DFT results

When the reaction 1/2 F2(g) → F(surface) on Ag(100) surface carrying 24.1 adsorbed fluorine atoms per nm², with no termination before adsorption (1.33 nm² supercell) is calculated with rev-vdW-DF2//r²SCAN+rVV10 (remark: r2SCAN+rVV10 missed its lab check; a rebuilt layer, which a real surface needn't reach), the mean reaction energy (from zero up to this coverage) is -2.25 eV and the mean reaction energy (from 18.1 per nm² up to this coverage) is -2.13 eV. We ran HSE06//r²SCAN+rVV10 on the reaction 1/2 H2(g) → H(surface) on rearranged bare β-Si3N4(0001) after hydrogen adsorption to a coverage of 4.0 nm⁻² (1.50 nm² supercell) (remark: not checked against measurements; its edge-sharing tetrahedra may be unusually reactive) and found that its mean reaction energy (from zero up to this coverage) is -1.45 eV and its mean reaction energy (from 2.7 per nm² up to this coverage) is -1.45 eV. We ran rev-vdW-DF2//r²SCAN+rVV10 on the reaction O(surface) + Br2(g) → 2 Br(surface) + 1/2 O2(g) on initially bare hexagonal La2O3(0001) surface with 2 Br in place of each of 3.3 O per nm² (1.20 nm² supercell) (remark: not checked against measurements; a rebuilt layer, which a real surface needn't reach) and found that its mean reaction energy (from zero up to this coverage) is -1.20 eV. We ran RPBE//r²SCAN+rVV10 on the reaction HBr(g) → Br(surface) + 1/2 H2(g) on Al(100) surface carrying 0.8 adsorbed bromine atoms per nm², with no termination before adsorption (1.27 nm² supercell) (remark: r2SCAN+rVV10 missed its lab check) and found that its mean reaction energy (from zero up to this coverage) is -0.94 eV. When the reaction HCl(g) → HCl(surface, split or whole) on initially bare diamond(100), with symmetric dimers (2×1), after adsorbing 4.0 HCl per nm² (1.01 nm² supercell) is calculated with r²SCAN+rVV10 (remark: this method missed its lab check on metals; r2SCAN+rVV10's magnetism here may be an artefact), the mean reaction energy (from zero up to this coverage) is -3.47 eV and the mean reaction energy (from 1.0 per nm² up to this coverage) is -3.48 eV. We ran r²SCAN+rVV10 on the reaction OH(surface) + HBr(g) → Br(surface) + H2O(g) on reconstructed SrO-terminated tetragonal SrTiO3(001) after hydroxylation, with bridging OH on two Sr and lattice OH, in which 1.7 OH per nm² have been replaced by Br (1.21 nm² supercell) (remark: not checked against measurements) and found that its mean reaction energy (from zero up to this coverage) is -1.22 eV and its mean reaction energy (from 0.8 per nm² up to this coverage) is -1.16 eV. We ran r²SCAN+rVV10 on the reaction F(g) → F(surface) on Au(111) surface carrying 10.3 adsorbed fluorine atoms per nm², with no termination before adsorption (0.87 nm² supercell) (remark: this method missed its lab check; a rebuilt layer, which a real surface needn't reach) and found that its mean reaction energy (from zero up to this coverage) is -2.68 eV. When the reaction OH(surface) + HCl(g) → Cl(surface) + H2O(g) on partially Cl-substituted Ge(100)-(2×1) with one OH and one H per dimer and all OH on the same side of the row, 0.8 OH nm⁻² exchanged for Cl (1.28 nm² supercell) is calculated with r²SCAN+rVV10 (remark: this method missed its lab check on metals), the mean reaction energy (from zero up to this coverage) is -0.61 eV. We ran HSE06//r²SCAN+rVV10 on the reaction HBr(g) → HBr(surface, split or whole) on initially adsorbate-free monoclinic HfO2(-111) after uptake of 10.7 HBr per nm² (1.31 nm² supercell) (remark: not checked against measurements; a rebuilt layer, which a real surface needn't reach) and found that its mean reaction energy (from 6.9 per nm² up to this coverage) is -0.07 eV. We ran RPBE//r²SCAN+rVV10 on the reaction NH3(g) → N(surface) + 3/2 H2(g) on Ru(10-10) surface carrying 8.7 adsorbed nitrogen atoms per nm², with no termination before adsorption (0.92 nm² supercell) (remark: r2SCAN+rVV10 missed its lab check; r2SCAN+rVV10's magnetism here may be an artefact) and found that its mean reaction energy (from zero up to this coverage) is 0.64 eV. We ran rev-vdW-DF2//r²SCAN+rVV10 on the reaction N(g) → N(surface) on InP(110) slab, initially bare, with N surface coverage of 4.1 atoms per square nanometre (1.47 nm² supercell) (remark: r2SCAN+rVV10 missed its lab check on metals; a rebuilt layer, which a real surface needn't reach) and found that its mean reaction energy (from zero up to this coverage) is -5.05 eV. When the reaction HCl(g) → HCl(surface, split or whole) on (10-10) surface of AlN, capped with one NH2 per top-layer Al and one H per top-layer N, after uptake of 8.6 HCl per nm² (0.93 nm² supercell) is calculated with RPBE//r²SCAN+rVV10 (remark: not checked against measurements; a rebuilt layer, which a real surface needn't reach), the mean reaction energy (from zero up to this coverage) is -0.94 eV and the mean reaction energy (from 6.5 per nm² up to this coverage) is -0.72 eV. We ran r²SCAN+rVV10 on the reaction N(g) → N(surface) on initially bare W(110), after adsorbing 3.5 N per nm² (0.85 nm² cell) (remark: this method missed its lab check) and found that its mean reaction energy (from zero up to this coverage) is -7.07 eV. We ran rev-vdW-DF2//r²SCAN+rVV10 on the reaction H2S(g) → S(surface) + H2(g) on Rh(111) surface carrying 4.0 adsorbed sulfur atoms per nm², with no termination before adsorption (0.75 nm² supercell) (remark: r2SCAN+rVV10 missed its lab check; r2SCAN+rVV10's magnetism here may be an artefact) and found that its mean reaction energy (from zero up to this coverage) is -2.32 eV. We ran RPBE//r²SCAN+rVV10 on the reaction O(g) → O(surface) on 4H-SiC(000-1) surface with every top C atom bearing one H, once 6.1 O/nm² have been adsorbed (0.98 nm² supercell) (remark: r2SCAN+rVV10 missed its lab check on metals; a rebuilt layer, which a real surface needn't reach; on the hexagonally stacked one of this polytype's two terraces; this coverage is unstable against its neighbours, or a lower structure was missed) and found that its mean reaction energy (from zero up to this coverage) is -4.91 eV. We ran rev-vdW-DF2//r²SCAN+rVV10 on the reaction S(g) → S(surface) on initially bare Nb(110), after adsorbing 9.8 S per nm² (0.92 nm² cell) (remark: r2SCAN+rVV10 missed its lab check; a rebuilt layer, which a real surface needn't reach) and found that its mean reaction energy (from zero up to this coverage) is -5.98 eV.